First-principles data

At the a collision-limit estimate on ωB97M(2)//PBE0-D3(BJ) level, the gas-phase reaction Rh(iPr-amd)(CO)2 → Rh(CO)2 + iPr-amd (iPr-amd: N,N'-diisopropylacetamidinato) (remark: not checked against measurements; far from the other functionals) shows an upper limit of log10 k∞ (k∞ in s⁻¹) at 200 °C of -25.4, an upper limit of log10 k∞ (k∞ in s⁻¹) at 300 °C of -17.3 and an upper limit of log10 k∞ (k∞ in s⁻¹) at 400 °C of -11.5.
At the B2GP-PLYP-D3(BJ)//ωB97X-D3(BJ) level, the dissociative (e,2e) ionization of gas-phase RhCl(PF3) to PF3⁺ and neutral RhCl (remark: not checked against measurements; a ground state's spin is unsure) shows a thermochemical threshold at 0 K of 13.17 eV.
According to rev-vdW-DF2, B2 adsorbed on the Al/Rh-terminated RhAl(110) surface has a Bader charge on the adsorbate (net) of -0.99 e, an adsorption-induced work function change at a coverage of one adsorbate per 1.01 nm² of 0.05 eV and a largest harmonic frequency of the adsorbed species of 1020 cm-1.
According to r2SCAN-D4//ωB97X-D3(BJ), dissociative electron attachment to gas-phase Te(CF3) giving Te⁻ + CF3 (remark: not checked against measurements) has a thermochemical threshold at 0 K of 0.13 eV.
At the rev-vdW-DF2//r2SCAN+rVV10 level, the etch step *HfCl2 + *O + HF(g) + HF(g) → *HfCl2-F + *O-H + HF(g) (HF splitting its H-F bond over HfCl2 and O, with a second HF as the proton's relay) on chlorinated monoclinic HfO2(-111) bearing 2.3 terminal Cl nm⁻² and 6.9 bridging Cl nm⁻² (at a site where one Hf atom starts bonded to O at 1.98, O at 2.03, O at 2.06, O at 2.17, O at 2.31, Cl at 2.42, Cl at 2.73 Å, 1.31 nm² cell) (remark: not checked against measurements; a better way to the gas may need less; a higher saddle may lie on the way; includes the strain of a crowded layer) shows an E_a,overall (largest rise from any state to a later one, incl. desorption) of 1.41 eV.
According to PBEsol on r2SCAN geometries, sodium impurity atoms dissolved in tungsten silicide (WSi2) (I4/mmm) (rich limits from the elemental reference phases or the onset of spontaneous vacancy formation, neglecting secondary compound phases) (remark: the same calculation in r2SCAN missed its lab check; may not be converged with the cell's size; this route is in doubt) has a W-rich equilibrium activation enthalpy of diffusion via V_Si, with its most stable site as the zero of energy of 2.60 eV and a Q (V_Si mechanism, equilibrium, Si-rich, from the most stable site) of 3.99 eV.
According to r2SCAN+rVV10, orthorhombic antipolar ZrO2 (space group No. 61, Pbca) containing silicon on 6.25% of its cation sites (-3% biaxial strain relative to the polar phase's (111) plane, lowest-energy orientation for this phase, one Zr30Si2O64 SQS cell) has a cell volume per cation of 32.50 Å^3 and a σ_∥ (mean in-plane stress, tensile positive) of -8.7 GPa.
At the PBE0-D3(BJ)//ωB97X-D3(BJ) level, the gas-phase dissociative ionization e⁻ + Ir(C4H6) → Ir + 1,3-C4H6⁺ + 2 e⁻ (ligand: butadiene) (remark: not checked against measurements; includes a large, rough spin-orbit shift) shows a thermochemical threshold at 0 K of 10.94 eV.
At the r²SCAN level, the 12 O atoms (those within 4 Å of the defect) at interstitial H (charge -1; as H on metal; nearest metals In at 1.8 Å, In at 2.3 Å, In at 2.4 Å, Zn at 2.7 Å and In at 3.4 Å) in amorphous In-Ga-Zn-O (In:Ga:Zn = 5:1:3) (remark: not checked against measurements; a learned potential made the glass; usually not the lowest form at this charge; includes a lasting rearrangement of the glass; without the cell's charged background, about 0.2 eV higher per unit of positive charge) shows a mean initial-state O 1s core-level shift (CLS) in binding energy vs. the same atoms without the defect of -0.10 eV.
According to r2SCAN+rVV10, the reaction Si-N + H2O → Si-OH + H-N of one molecule with one Si-N bond in Si40O40N18C10H14 model of amorphous SiOCN with 11 at.% hydrogen (at an individual 1.73 Å Si–N linkage chosen for a low-lying transition state, target Si bearing 2 O, 1 N and 1 C, departing N shared by 3 Si at 107° and 135° to that linkage) (remark: barely checked against measurements; the glass is a bond-switching model; probably about 0.2 eV too low, to judge by coupled cluster on molecules; the attacked bond doesn't fully break) has an E_TS (vs. free gas + empty glass) of 0.41 eV and an activation energy E_a from the lowest-energy pre-reaction state at the bond of 0.94 eV.
At the DD-RSH-CAM level, Sc_Mo in 2H-moly disulfide (P63/mmc) (remark: less sure for a partly filled d or f shell; this method missed its lab check) shows a trap level E_t − E_v (0/-) of 0.10 eV, a trap depth E_c − E_t (0/-) of 1.37 eV, a trap level E_t − E_v (-/2-) of 0.89 eV and a trap depth E_c − E_t (-/2-) of 0.57 eV.
According to HSE06, Pd_Y in C-type yttrium sesquioxide (8a site, 6-fold coordinated by O, average neighbour distance 2.28 Å, with elemental reservoirs) (remark: a hybrid suits this metal reservoir poorly; not checked against measurements) has a ΔH_f (E_F = E_VBM + E_g/2) of 9.10 eV, a preferred defect charge q with the electron chemical potential at mid-gap of -1 e, a formation energy (charge +1, Fermi level at VBM) of 7.26 eV, a formation energy (charge 0, Fermi level at VBM) of 9.46 eV, a formation energy (charge -1, Fermi level at VBM) of 11.93 eV and a formation energy (charge -2, Fermi level at VBM) of 15.68 eV.
At the LC-ωPBE-D3(BJ)/SMD//B3LYP-D4 with no outer waters level, the aqueous conversion of [Ge(OH)2(H2O)] (trigonal pyramidal, singlet) to [Ge(OH)2(H2O)2] (seesaw, singlet) (any H2O consumed or released counted as liquid water) (remark: not checked against measurements) shows a standard Gibbs energy change at 25 °C of 18.6 kJ/mol.
According to r2SCAN+rVV10, wurtzite AlN with Ge on 18.8% of the cation sites and compensating vacancies on 6.25% of the cation sites (stress-free, one quasi-random Al36Ge9N48 cell, lowest unconstrained path found for polarization reversal in 48 formula units) has a transition-state cell volume normalised by the number of cation sites of 21.36 Å^3, a c/a ratio at the transition state of 1.621 and a theoretical E_g (at the transition state) of 2.95 eV.
At the rev-vdW-DF2//r2SCAN+rVV10 level, the reaction Hacac → acac* + H* (by O-H scission; Hacac = acetylacetone (enol)) on bare Mo(110) (1.12 nm² cell) (remark: not checked against measurements) shows a ΔE, separated reactants → adsorbed products of -3.35 eV.
According to ωB97M-V//ωB97X-D3(BJ), the gas-phase dissociation Al(OMe)3 → Al(OMe)2 + OCH3 (remark: not checked against measurements) has a BDE(0 K) of 4.93 eV.